DFT results

formula & space group & case & method & remark & defect formation energy [eV] \\
\hline
sinoite (disilicon dinitride oxide) & - & neutral V_O, 40-atom cell, from the pure elements & DFT-LDA & doubtful: it includes the strain energy of another functional's geometry & 6.03 \\
HfTe2 (hafnium ditelluride) & P-3m1 & neutral H_i, 27-atom cell, Hf-rich & MACE-MPA-0 (machine-learned potential) & doubtful: it includes the strain energy of another functional's geometry & 0.32 \\
Na2Zn3Te4 & P-43m & neutral V_Na (site 1 of 2), 36-atom cell, from the pure elements & GGA-PBEsol & - & 1.61 \\
MgAl2 & P-3m1 & neutral V_Mg, 27-atom cell, Al-rich & r²SCAN & doubtful: it includes the strain energy of another functional's geometry & 0.88 \\
CuInSSe & R3m & neutral S vacancy, 28-atom cell, from the pure elements & SevenNet-0 (machine-learned potential) & - & 1.16 \\
InGaAlAs3 & Pmm2 & neutral V_Ga, 24-atom cell, from the pure elements & DFT-LDA & - & 3.26 \\
InGaAl2N4 & P-42m & neutral V_In, 32-atom cell, from the pure elements & GGA-PBEsol & - & 5.96 \\
Al6As2PSb3 & P31m & neutral P-on-Al antisite (next to 1 As and 3 Sb), 36-atom cell, from the pure elements & LAK & doubtful: it includes the strain energy of another functional's geometry & 2.27 \\
Hf2Ta3C5 & Immm & neutral Ta vacancy (site 2 of 2), 30-atom cell, from the pure elements & PET-MAD-S 1.6 (machine-learned potential) & - & 5.31 \\
WHfS2Te2 & P-6m2 & neutral V_S, 24-atom cell, from the pure elements & PET-MAD-S 1.6 (machine-learned potential) & doubtful: it includes the strain energy of another functional's geometry & 3.10 \\
SnSi7C8 & Cm & neutral C vacancy (site 5 of 8), 32-atom cell, from the pure elements & LAK & doubtful: it includes the strain energy of another functional's geometry & 5.17 \\
GeSi5 & I-4m2 & neutral V_Si (site 1 of 3), 30-atom cell, Ge-rich & GGA-PBE & - & 3.26 \\